Computed values

MFM capacitor at 0 V (ferroelectric: tetragonal P4mm PbTiO3 (001), both electrodes: Al (001)), 17 cation planes thick, ending in TiO2, fcc Al strained to fit the film, abrupt single-domain model, at the interface that the polarization points toward / r2SCAN+rVV10 (remark: not checked against measurements) / density of atomic contacts across the interface between film-side O and electrode-side Al 13.3 per nm² / closest O(film)···Al(electrode) contact 2.06 angstrom / average O(film)–Al(electrode) contact distance 2.06 angstrom / density of atomic contacts across the interface between film-side Ti and electrode-side Al 26.6 per nm² / closest Ti(film)···Al(electrode) contact 2.77 angstrom / average Ti(film)–Al(electrode) contact distance 2.77 angstrom